Simulation summary

[PBEsol] GaAlAsSb [Pmm2]: Voigt–Reuss–Hill shear modulus = 34.13 GPa, VRH Young's modulus = 86.10 GPa, Voigt-Reuss-Hill Poisson ratio ν_VRH = 0.261, empirical Vickers hardness estimate = 5.153 GPa, isotropic aggregate V_P = 4.731 km/s, shear sound speed (polycrystalline) = 2.689 km/s
[PET-OMat-S (machine-learned potential)] MoCrC₂ [P6₃/mmc, #194]: Voigt–Reuss–Hill shear modulus = 238.3 GPa, VRH Young's modulus = 582.3 GPa, elastic stiffness constant C11 = 583.7 GPa, elastic stiffness constant C12 = 169.3 GPa, elastic stiffness constant C13 = 225.9 GPa, elastic stiffness constant C33 = 769.6 GPa
[PBE] ordered Ga₀.₅Al₀.₅Bi [R3m, #160]: Voigt–Reuss–Hill shear modulus = 21.03 GPa, VRH Young's modulus = 53.10 GPa, elastic stiffness constant C11 = 68.75 GPa, elastic stiffness constant C12 = 22.82 GPa, elastic stiffness constant C13 = 20.42 GPa, elastic stiffness constant C33 = 70.91 GPa
[MACE-MPA-0 (machine-learned potential)] Zn₇S₄Se₃ [R3m, #160]: Voigt–Reuss–Hill shear modulus = 29.03 GPa, VRH Young's modulus = 75.56 GPa, elastic stiffness constant C11 = 109.8 GPa, elastic stiffness constant C12 = 43.29 GPa, elastic stiffness constant C13 = 35.57 GPa, elastic stiffness constant C33 = 122.7 GPa